heavily doped InGaZnO4 (R3m) in which 3.1×10²¹ antimony atoms per cm³ replace 25% of the indium atoms, host crystal with unmixed Ga and Zn layers at its undoped r2SCAN lattice constants, regularly spaced neutral dopants, without spin-orbit effects / r²SCAN (remark: not checked against measurements) / conduction band velocity normalized to the undoped band's at the level one electron per dopant would reach (corrected for the dopant array's band folding) 0.93 / Bloch character of the unfolded conduction band at the filling level for one electron per dopant atom 71 % / projection of the conduction band onto Sb atoms at the Fermi energy for one electron per dopant atom 7.7 % / projected weight of the undoped conduction band on the atom to be replaced, at the level one electron per dopant would reach 6.0 %
Pt(111) clean surface, reaction SiMe3* → SiMe2* + Me* (further dissociation; following SiMe3(NMe2) → SiMe3* + NMe2*; the grafted Si is bonded to one Pt of the surface), surface supercell of 1.07 nm² / transition-state theory on rev-vdW-DF2//r2SCAN+rVV10 (remark: not checked against measurements; its electronic state is in doubt) / log10 k (s⁻¹) for barrier crossing from the initial state of the path, 100 °C 5.2 / log10 k (s⁻¹) for barrier crossing from the initial state of the path, 200 °C 6.7 / log10 k (s⁻¹) for barrier crossing from the initial state of the path, 300 °C 7.7 / log10 k (s⁻¹) for barrier crossing from the initial state of the path, 400 °C 8.5
hydrolysis of the Si–N bond in the silicon nitride cluster model Si(NH2)2F-NHSiH3 by water in aqueous solution, 1 further explicit water, in pure water, associative path / r2SCAN-D4/SMD//B3LYP-D4 (remark: this method missed its lab check) / Gibbs energy ΔG of the post-reactive complex relative to the reactants at infinite separation (25 °C) -62.8 kJ mol⁻¹
low-density amorphous InGaZnO4 (5.53 g/cm³), H atom (neighbours Ga at 1.65 Å (which has 3 O), In at 2.27 Å (5 O); nearest O at 2.57 and 2.78 Å) at an O vacancy holding one H (charge +1; as H on metal; the missing O was bonded to 2 In, 1 Ga and 1 Zn; nearest metals Ga at 1.8 Å, In at 2.2 Å, In at 2.6 Å, Zn at 3.6 Å and Zn at 3.7 Å) / r²SCAN (remark: such values missed their lab check, which had only other elements; a learned potential made the glass; includes a lasting rearrangement of the glass) / ²H QCC (C_Q) 0.050 MHz / EFG tensor asymmetry 0.23
gas-phase reaction In(CH2SiMe3)Cl2 → InCl2 + CH2SiMe3 / a collision-limit estimate on ωB97M-V//PBE0-D3(BJ) (remark: not checked against measurements) / upper limit of log10 k∞ (k∞ in s⁻¹) at 200 °C -10.3 / upper limit of log10 k∞ (k∞ in s⁻¹) at 300 °C -5.0 / upper limit of log10 k∞ (k∞ in s⁻¹) at 400 °C -1.3
amorphous SiO2, reaction Si-O + HCl → Si-Cl + H-O of one molecule with one Si-O bond, at one 1.61 Å bond picked as typical, with the attacked Si bonded to 4 O, and the leaving O to 2 Si at an angle of 158° to the bond, in the product / r2SCAN+rVV10 (remark: a learned potential made the glass) / q_Bader(attacked Si) 3.19 e / atoms-in-molecules (AIM) net charge of the leaving oxygen -1.45 e / atoms-in-molecules (AIM) net charge of the molecule's chlorine -0.76 e / Bader effective charge of the H atom that undergoes transfer 0.65 e
Mo(CH2CHCH2)Cp adsorbed on Mo(110) / rev-vdW-DF2 (remark: this method missed its lab check) / energy of formation from Mo(s), CH4(g) and H2(g) 6.02 eV
substrate-free film of 6 cation layers cut parallel to (001) from crystalline TiO2 of the α-PbO2 structure type (Pbcn), indices based on a 4.5 × 5.5 × 4.9 Å unit cell, bare surfaces / r2SCAN+rVV10 (remark: not checked against measurements) / average bond length of 2-fold coordinated surface O 1.84 Å / average Bader charge of 2-fold coordinated surface O -1.09 e / average bond length of 3-fold coordinated surface O 2.02 Å / average Bader charge of 3-fold coordinated surface O -1.22 e
Al2O3 on the As-terminated (001) face of In0.5Ga0.5As, As dangling bond (backed by one Al, one Ga and one In) (charge +1; 0.9 Å into the In0.5Ga0.5As from the interface; nearest its centre are As at 0.0 Å, As at 2.5 Å and Ga at 2.6 Å) in a stack / PBEsol on HSE06 geometries (remark: atoms' shifts narrowly missed their lab check; one small model of the interface; the alloy is an ordered stand-in; atoms move off their sites; the defect has rebonded away from its first site) / O 1s ΔBE due to the defect (initial state, single atom, r = 3.1 Å from the defect centre) 0.43 eV / initial-state ΔBE(O 1s) due to the defect (avg. of 2 atoms, 3.4 Å from defect center) 0.21 eV / O 1s ΔBE due to the defect (initial state, single atom, r = 3.6 Å from the defect centre) 0.27 eV / Al 2p ΔBE due to the defect (initial state, single atom, r = 3.8 Å from the defect centre) 0.34 eV / initial-state ΔBE(As 3d) due to the defect (single atom, 3rd highest ΔBE of 3 site types 4.0 Å from defect center) 0.05 eV / initial-state As 3d core-level shift (CLS) in binding energy due to the defect for a single atom at 4.0 Å from its centre (2nd highest in value of 3 inequivalent sites there) 0.15 eV
GaCl3 adsorbed on bare Rh(111), coverage 1.01 per nm², reacted: split into GaCl (on Rh) and 2 × Cl (on Rh), 2 Ga-Cl bonds opened / r2SCAN+rVV10 (remark: this method missed its lab check; counts from the monomer, though the vapour can be largely dimers; other products may be lower) / adsorption energy with surface reaction, referenced to the gas-phase molecule (exothermic negative) -3.75 eV
amorphous In-Ga-Zn oxide (In:Ga:Zn = 2:1:2), O atom (bonded to 2 In, 1 Ga and 1 Zn; 3.52 Å from the defect) at interstitial H (charge +1; as a hydroxyl; nearest metals In at 2.5 Å, Ga at 2.7 Å, In at 2.7 Å, In at 2.9 Å and Ga at 2.9 Å) / HSE06 on r2SCAN geometries (remark: such values missed their lab check; a learned potential made the glass) / nuclear quadrupole coupling constant C_Q of ¹⁷O -2.08 MHz
hydrogen interstitial close to the amorphous HfO2/amorphous SiO2 interface, distance to interface 2 = 0.5 Å, in a-SiO2, CN(O) = 1 at q = +1, CN(Si) = 1 at q = -1, EF - E_VBM(a-HfO2) = 0, μ referenced to H2 molecules / HSE (remark: one site in one model; not checked against measurements) / formation energy (q = +1) -3.50 eV / formation energy (q = -1) 4.63 eV
a-InGaZnO (In:Ga:Zn = 2:1:3), Zn atom (neighbours O at 1.90, 1.92, 1.99 and 2.12 Å; nearest metal Ga at 2.83 Å; 6.59 Å from the defect) at an O vacancy (charge +1; the missing O was bonded to 3 In and 1 Zn; nearest metals In at 2.3 Å, In at 2.4 Å, Zn at 2.5 Å, In at 2.8 Å and Ga at 3.0 Å) / r²SCAN (remark: a learned potential made the glass; this form is never the stable one in HSE06) / s-like net spin within the atom's PAW radius -0.002 electrons / p component of the local spin magnetization in the PAW sphere -0.001 electrons / local d spin magnetization in the PAW sphere 0.003 electrons
vapor-phase W(CO)5(PH3) splitting into neutral W(CO)4(PH3) and CO fragments / ωB97M-V//ωB97X-D3(BJ) (remark: not checked against measurements) / BDE(0 K) 1.91 eV
amorphous Si3N4 with NH2 and NH (rearranged, 6.9 HCl adsorbed per nm²), cell area 1.16 nm² / RPBE//r2SCAN+rVV10 (remark: a rebuilt layer, which a real surface needn't reach; one patch of a glass that a learned potential made) / vacuum-level shift ΔE_vac from the unmodified surface, with the slab-interior potential as reference 0.78 eV
amorphous In-Ga-Zn oxide (In:Ga:Zn = 5:1:6), O atom (bonded to 1 In, 1 Ga and 1 Zn; 2.75 Å from the defect) at interstitial H (charge +1; as a hydroxyl; nearest metals Zn at 2.5 Å, Zn at 2.6 Å, In at 2.6 Å, In at 2.6 Å and In at 2.8 Å) / LAK on r2SCAN geometries (remark: such values missed their lab check; a learned potential made the glass) / nuclear quadrupole coupling constant C_Q of ¹⁷O 3.73 MHz
Ba-doped monoclinic HfO2 (P21/c) with Ba on 3.12% of cation sites and charge-compensating vacancies on 1.56% of O sites, εxx = εyy = +3% referred to the polar phase's (111) plane, this phase's own lowest-energy orientation, one SQS realization, Hf31BaO63 / r2SCAN+rVV10 / average effective coordination number of Ba 6.2 / mean bond distance of Ba to its bonded neighbours 2.574 Å / average effective coordination number of Hf 6.6 / mean bond distance of Hf to its bonded neighbours 2.126 Å / average effective coordination number of O 3.3 / mean bond distance of O to its bonded neighbours 2.126 Å
isolated neutral Si–Au diatomic system, head-on impact, CM-frame energies, lowest electronic state obtained / scalar-relativistic CCSD(T) (remark: not checked against measurements) / distance of closest approach at 1 eV 1.729 Å / distance of closest approach at 3 eV 1.656 Å / distance of closest approach at 10 eV 1.503 Å / distance of closest approach at 30 eV 1.302 Å / distance of closest approach at 100 eV 1.051 Å / distance of closest approach at 300 eV 0.819 Å
B33 ZrPd, r2SCAN-optimized geometry with lattice parameters a < c < b / r2SCAN + spin-orbit coupling + Boltzmann transport with a constant relaxation time (remark: the same calculation in r2SCAN missed its lab check on Hall coefficients for a constant mean free path; the lattice has imaginary phonons at 295 K in one or more functionals) / weak-field ordinary Hall coefficient at 295 K with the magnetic field along the a axis -6.29 ×10⁻¹⁰ m³/C / ordinary Hall effect (OHE) coefficient in a weak b-axis magnetic field at 295 K (negative for electrons) 0.135 ×10⁻¹⁰ m³/C / normal Hall coefficient at 295 K in a weak magnetic field parallel to c (negative for n-type conduction) -4.09 ×10⁻¹⁰ m³/C / ordinary Hall coefficient R0 in the weak-field limit at 295 K, averaged over directions (negative for electron-like carriers) -3.41 ×10⁻¹⁰ m³/C
Cu in place of one Ni atom in the top plane of the Ni-terminated δ-Ni2Si(100) surface, axes b < a < c / rev-vdW-DF2 (remark: this method missed its lab check on pure metals; the clean slab may be magnetic) / Cu-on-Ni substitutional formation energy E_form with chemical potentials from the elemental solids (Ni ferromagnetic) 0.14 eV
an O vacancy near the interface of amorphous Al2O3 on amorphous InGaZnO4, 1.5 Å into the amorphous InGaZnO4 from interface 1, at a site bonded to 1 Ga + 2 In / r²SCAN (remark: one site in one model; one charge is only metastable; the glass itself may hold the carrier; the carrier is trapped on other atoms nearby; the same calculation in HSE06 missed its lab check) / trap energy ET − EV for the +1/0 transition, with respect to the a-InGaZnO4 valence band 1.66 eV
NiAl [Pm-3m, No. 221], substitutional Ti impurity at the Al site (TiAl), rich conditions defined by equilibrium with the elemental solids or by vacancy formation energies falling to zero, other intermetallic or compound phases disregarded / optB86b-vdW on r2SCAN geometries (remark: not checked against measurements) / heat of solution of bulk titanium at the Ni-rich limit -0.95 eV / heat of solution of bulk titanium at the Al-rich limit 0.11 eV
4-layer WS2 with AbA CaC AcA CbC stacking, registry given bottom first, anions in caps / LDA (remark: not checked against measurements) / ⟨φ⟩_2 − ⟨φ⟩_1 (layer averages of the electrostatic potential at the atoms, numbered from the lowest layer) 90.1 mV / ⟨φ⟩_3 − ⟨φ⟩_2 (layer averages of the electrostatic potential at the atoms, numbered from the lowest layer) 0.0 mV / ⟨φ⟩_4 − ⟨φ⟩_3 (layer averages of the electrostatic potential at the atoms, numbered from the lowest layer) -90.1 mV
SnO2 (P42/mnm) with H on 2.08% of the O sites (1.1×10²¹ cm⁻³), periodic array of neutral dopants, at the undoped r2SCAN lattice, no spin-orbit coupling / HSE06 on r2SCAN geometries (remark: not checked against measurements) / ΔE_VBM (doped minus undoped, host cores aligned) -0.051 eV / VBM spectral weight 95 % / proportion of the VBM wavefunction residing on H 0.0 % / CBM energy of the doped crystal relative to the pristine CBM, after alignment at the host cores 0.118 eV / fraction of spectral weight preserved at the conduction band edge 94 % / H contribution to the conduction band minimum 2.0 %